formula, symmetry, experiment, functional, result
orthorhombic LaRhO3, "Cmcm, orthorhombic", "LaRhO3 (perovskite, Pnma): density = 7.866 g/cm³ (from unit-cell volume)", r2SCAN, shear modulus 81.1 GPa; Young's modulus 214 GPa; Poisson ratio 0.32; density 7.80 g/cm³; hydrostatic bulk modulus 191 GPa; universal anisotropy index 0.64
hexagonal Cm2Cu2I, "P-6m2, hexagonal", -, r2SCAN+rVV10, mean Bader basin volume (Cm) 23.7 Å³; mean Bader basin volume (Cu) 18.1 Å³; mean Bader basin volume (I) 40.8 Å³
tetragonal La4Zn3Sb8, "I-42m, tetragonal", -, r2SCAN+rVV10, absorption of a small sphere in water (400 to 700 nm) 10 μm²/μm³; absorption of a small sphere in water (700 to 1350 nm) 6.9 μm²/μm³
monoclinic PbGa2I2Br2, "C2/m, monoclinic", -, r2SCAN+rVV10, nearest neighbours (Ga–Br) 2.90 Å; nearest neighbours (Pb–Br) 3.00 Å; nearest neighbours (Pb–I) 3.22 Å